First-principles data

formula	case	functional	remark	result
C-type scandium oxide	diffusion of interstitial Sn, path: the lowest for long-range travel, charge +4	HSE	a rival form or path lies close; not checked against measurements	pressure derivative of the migration barrier, dE_m/dP 10.0 Å^3; rate of change of the diffusion barrier with equibiaxial tensile strain in the (001) plane, lowest value over orientations -210 meV/%; strain derivative of the migration barrier for biaxial strain in the (001) plane (tensile positive), maximum over orientations -71 meV/%; min. dE_m/dε over orientations (uniaxial stress ∥ [110], tensile ε > 0) -111 meV/%; max. dE_m/dε over orientations (uniaxial stress ∥ [110], tensile ε > 0) 19 meV/%
face-centered cubic silver	vacancy-mediated Cr diffusion on the Ag sublattice, path: the lowest for long-range travel	GGA-PBEsol	a rival form or path lies close; this method missed its lab check	pressure derivative of the migration barrier, dE_m/dP 2.9 Å^3; rate of change of the diffusion barrier with equibiaxial tensile strain in the (111) plane, lowest value over orientations -30 meV/%; strain derivative of the migration barrier for biaxial strain in the (111) plane (tensile positive), maximum over orientations -18 meV/%; min. dE_m/dε over orientations (uniaxial stress ∥ [100], tensile ε > 0) -57 meV/%; max. dE_m/dε over orientations (uniaxial stress ∥ [100], tensile ε > 0) 24 meV/%